First-principles data

C₄H₈N₃O₄As (P1, No. 1) | HSE06+D3(BJ) | computed direct band gap: 4.689 eV
sodium bismuth titanate (NaBiTi₂O₆) (P4mm, No. 99) | PBE0 | computed direct band gap: 4.810 eV [experiment: Na0.5Bi0.5TiO3 (alloy, R3c): optical gap = 3.03 eV (ceramic, direct-gap Tauc extrapolation, UV-visible Tauc plot)]
InAl₂N₂Sb (P3m1, No. 156) | HSE06 hybrid DFT | density of states within about 0.2 eV of the Fermi energy: 0.151 states/eV per atom
silver zinc indium telluride (AgZnInTe₃) (Cm, No. 8) | HSE06 hybrid DFT | computed direct band gap: 0.975 eV
ytterbium oxyselenide (Yb₂O₂Se) (P3̄m1, No. 164), at 3 gigapascals | r2SCAN meta-GGA | bulk modulus K: 145 GPa
hafnium niobium nitride (HfNb₂N) (P4/nmm, No. 129) | HSE06 hybrid DFT | bulk modulus K: 212 GPa
NiAu₂ intermetallic (C2/m, No. 12), at 16 gigapascals | DFT (PBEsol) | density of states within about 0.2 eV of the Fermi energy: 0.754 states/eV per atom | spin polarization near EF: -25.33 % | highest spin moment of any atom: 0.193 μB
silver tantalum niobium oxide (Ag₂TaNbO₆) (R3, No. 146) | r2SCAN meta-GGA | hole effective mass mh* harmonically averaged over directions: 1.858 m_0
HgMg₂S₂Te (P3m1, No. 156), +0.5% uniaxial deformation along [0001] | r2SCAN meta-GGA | elastic strain energy: 0.141 meV per atom | stress along the uniaxial loading direction (positive for tension): 0.316 GPa
silver aluminum thallium sulfide (Ag₂AlTlS₄) (I4̄, No. 82) | PET-OMat-S (machine-learned potential) | min. optical phonon freq. at Γ (imag. as negative): 32.82 cm⁻¹
lead copper indium sulfide (PbCu₃InS₄) (Ama2, No. 40) | vdW-DF2 | threshold energy for strong absorption (10 per micrometer): 1.561 eV | R at 589 nm: 37.65 % | refractive index at 589 nm: 3.617 | imaginary refractive index (589 nm): 1.373 | refractive index at 193 nm: 1.699 | imaginary refractive index (193 nm): 2.070
Hf₂Ir₂Co₂ZnIn (P4̄m2, No. 115) | DFT-LDA (remark: doubtful: it relaxed to a cell whose proportions differ from the given one's by over 8%) | cell volume per atom: 14.6 Å³ per atom